First-principles data

Task: estimate the r²SCAN result for As on B's site next to C on As's site in cubic BAs (F-43m) (remark: As_B–C_As can rearrange into a lower defect).
Answer: pairing energy ((As_B-C_As) (q = -1) formed from As_B (q = 0) + C_As (q = -1), > 0 is attractive) 1.26 eV

Q: What does r2SCAN with HSE06 band edges give for RuGa3 (P42/mnm)?
A: The p-type limit of EF − EV is -0.50 eV and the n-type pinning energy below the conduction band minimum is -0.58 eV.

Q: What does r2SCAN+rVV10 give for a (011) slab of orthorhombic Sc2Te3 (Immm, no. 71) (terminated by Te over Sc, Te and Sc)?
A: The out-of-plane displacement of outer tellurium atoms (positive away from the slab centre) is 0.03 angstrom.

Q: What does r2SCAN with HSE06 band edges give for substitutional selenium on the phosphorus site in monoclinic Ca3Ge2P4 (P21/c, no. 14) (site 4e, (x, y, z) = (0.0, 0.56, 0.75), μ limit with the lowest defect E_form)?
A: The formation energy E_f of the defect with charge +1 for a Fermi level at the top of the valence band is 0.12 eV and the formation energy E_f of the defect with charge -1 for a Fermi level at the top of the valence band is 2.72 eV.

Task: estimate the r2SCAN+rVV10 with HSE06 band edges result for an arsenic-on-zinc antisite in monoclinic ZnAs2O4 (P21/c, no. 14) (remark: further charges may be stable).
Answer: unpaired electron count at charge +1 0.00, unpaired electron count at charge 0 1 and unpaired electron count at charge -1 0.00

Q: What does HSE06 give for a (001) slab of tetragonal Rb3Ta(O2)4 (I-42m, no. 121) (terminated by half a layer of Rb over 2 O, from the bulk band edges)?
A: The EA is 0.14 eV.

Task: estimate the r²SCAN result for Ag3AsO4 (P-43n).
Answer: hull distance 9 meV/atom, cohesive energy of the solid 3.60 eV atom⁻¹ and crystal density 6.64 g/cc
When it is measured, the density is 6.657 g/cm³.

Task: estimate the r2SCAN with HSE06 band edges result for substitutional magnesium on the yttrium site in pyrochlore Y2Ge2O7 (remark: further charges may be stable).
Answer: zero-phonon line energy E_ZPL for capture of an electron by the defect with charge 0 4.00 eV, Franck–Condon relaxation energy on electron trapping by the 0 charge state 1.16 eV, ⟨ħω⟩ (e⁻ capture, initial q = 0) 59 meV, lower-bound Huang-Rhys factor for capture of an electron by the defect with charge 0 19.8, classical NMP barrier (e⁻ capture, initial charge state 0) 1.74 eV and peak emission energy Eem for electron capture at charge 0 (if radiative) 2.84 eV

Task: estimate the HSE06 result for a missing oxygen atom in monoclinic RbH2PO3 (P21/c, no. 14) (4e site (0.33, 0.13, 0.76)).
Answer: transition level (0/+2) above Ev 3.05 eV and transition level (0/+2) below Ec 5.04 eV

Q: What does r²SCAN give for the (100) surface of Sc5As2Se (Pnma) (ending in half a plane of Sc over Se, 2 Sc, 2 As, Sc, Sc, Sc, Sc, 2 As, 2 Sc, Se, 2 Sc and Se)?
A: The out-of-plane displacement of outer scandium atoms (positive away from the slab centre) is -0.18 angstrom.

Q: What does r2SCAN+rVV10 with HSE06 band edges give for a missing cadmium atom in tetragonal Cd2SnSiAs4 (I-4, no. 82) (multiplicity 2, Wyckoff letter c, fractional position 0, 0.5, 0.25) (remark: further charges may be stable)?
A: The spectral width of the emission at T = 300 K (e⁻ capture, initial q = +2) is 0.29 eV.

Task: estimate the r2SCAN+rVV10 result for a (011) slab of monoclinic TiSnO3 (P21/m, no. 11) (terminated by Sn over O, from the bulk band edges).
Answer: EA 3.34 eV

Task: estimate the r²SCAN result for a (011) slab of orthorhombic YZr3Ir2 (Pmc21, no. 26) (terminated by ZrIr over Y).
Answer: work function 3.56 eV

Task: estimate the r2SCAN with HSE06 band edges result for substitutional lithium on the zinc site in beta-Zn2P2O7 (C2/m, no. 12) (remark: further charges may be stable).
Answer: unpaired electron count at charge 0 1 and unpaired electron count at charge -1 0.00

Q: What does r2SCAN with HSE06 band edges give for a missing sulfur atom in cubic Cd3BeS4 (P-43m, no. 215) (in the growth regime where the defect forms most readily)?
A: The formation energy E_f of the defect with charge +2 for a Fermi level at the top of the valence band is -1.50 eV, the formation energy E_f of the defect with charge +1 for a Fermi level at the top of the valence band is 0.04 eV, the formation energy E_f of the defect with charge 0 for a Fermi level at the top of the valence band is 0.73 eV, the formation energy E_f of the defect with charge -1 for a Fermi level at the top of the valence band is 4.17 eV and the formation energy E_f of the defect with charge -2 for a Fermi level at the top of the valence band is 7.20 eV.

Task: estimate the HSE06 result for a (100) slab of monoclinic Ba3Ga3N5 (C2/c, no. 15) (terminated by Ba over Ba and 2 N, from the bulk band edges).
Answer: ionization potential (IP) 2.45 eV

Task: estimate the PBE0 result for a vacancy–zinc defect pair (v_O–Zn_Ga) in monoclinic InGaZnO4 (P2/m, no. 10) (ordered arrangement of the alloy atoms).
Answer: transition level (−1/+1) above Ev 3.32 eV

Q: What does r2SCAN+rVV10 give for a (010) slab of triclinic FeC6H2O4N2·2H2O (P-1, no. 2) (terminated by H over O, H and O, from the bulk band edges)?
A: The ionization potential (IP) is 4.73 eV.

Q: What does r2SCAN+rVV10 give for a (0001) slab of rhombohedral Ba3Bi2Te2S4 (R-3m, no. 166) (terminated by Te over Bi, from the bulk band edges)?
A: The ionization potential (IP) is 5.55 eV.

Task: estimate the HSE06 result for substitutional chlorine on the oxygen site in orthorhombic Ga4SnO7 (Pmn21, no. 31) (Wyckoff 4b, (x, y, z) = (0.14, 0.18, 0.65)).
Answer: transition level (−1/+1) above Ev 3.08 eV and transition level (−1/+1) below Ec 0.82 eV

Task: estimate the r2SCAN+rVV10 with HSE06 band edges result for a tellurium-on-bismuth antisite in rhombohedral Bi6TeO12 (R-3, no. 148) (in the growth regime where the defect forms most readily).
Answer: E_form (EF at midgap) 0.53 eV

Q: What does r²SCAN give for a neutral missing rhodium atom in alpha-RhBi2 (μ_Rh at the Rh-rich limit)?
A: The E_f (unrelaxed) is 1.88 eV and the net magnetic moment change Δμ is 0.0 μB.

Q: What does r2SCAN with HSE06 band edges give for Ti on Nb's site in Nb2O2(Se2O5)(SeO3)2 (Pc) (site 2a at 0.35 0.49 0.89)?
A: The unpaired electron count at charge +2 is 1, the unpaired electron count at charge +1 is 0.00 and the unpaired electron count at charge -1 is 0.00.

Q: What does HSE06 give for a nitrogen–nitrogen defect pair (N_O–N_O) in alpha-quartz SiO2 (P3221, no. 154)?
A: The total magnetic moment in charge state +1 is 1 μB, the total magnetic moment in charge state -1 is 1 μB and the total magnetic moment in charge state -2 is 0 μB.

Q: What does DD-RSH-CAM give for substitutional antimony on the carbon site in zinc blende SiC (remark: further charges may be stable)?
A: The donor level (0/+1) below Ec is 0.04 eV.

Task: estimate the r2SCAN with HSE06 band edges result for substitutional cobalt on the copper site in stannite Cu2CdGeSe4 (remark: further charges may be stable).
Answer: unpaired electron count at charge +1 3 and unpaired electron count at charge 0 2

Task: estimate the r2SCAN with HSE06 band edges result for substitutional cobalt on the palladium site in orthorhombic Ba2CaPd3O6 (Fmmm, no. 69) (at (x, y, z) = (0.33, 0, 0), Wyckoff 8g).
Answer: spectral width of the emission at T = 300 K (e⁻ capture, initial q = +1) 0.55 eV

Task: estimate the r²SCAN result for a neutral missing sulfur atom in hauerite (MnS2) (μ_S at the S-rich limit).
Answer: E_f (unrelaxed) 1.72 eV and net magnetic moment change Δμ 0.0 μB

Task: estimate the r2SCAN with HSE06 band edges result for a missing zinc atom in tetragonal ZnBeGe2N4 (I-4, no. 82).
Answer: zero-phonon line energy E_ZPL for capture of an electron by the defect with charge -1 2.07 eV, Franck–Condon relaxation energy on electron trapping by the -1 charge state 0.58 eV, ⟨ħω⟩ (e⁻ capture, initial q = -1) 70 meV, lower-bound Huang-Rhys factor for capture of an electron by the defect with charge -1 8.3, classical NMP barrier (e⁻ capture, initial charge state -1) 0.95 eV and peak emission energy Eem for electron capture at charge -1 (if radiative) 1.49 eV

Q: What does r2SCAN+rVV10 give for a (100) slab of monoclinic V3MoS8 (Cm, no. 8) (terminated by 2 S over VMo)?
A: The work function is 6.18 eV.

Q: What does r²SCAN give for a (10-11) slab of rhombohedral La2PtAl6Si4 (R-3m, no. 166) (terminated by La over Al)?
A: The out-of-plane displacement of outer lanthanum atoms (positive away from the slab centre) is -0.21 angstrom.

Task: estimate the r2SCAN+rVV10 result for rhombohedral RaPb2Sb2 (R-3m, no. 166).
Answer: hull distance 0.0 meV/atom, cohesive energy of the solid 3.24 eV atom⁻¹, crystal density 7.83 g/cc and ΔHf (incl. SOC) -0.516 eV atom⁻¹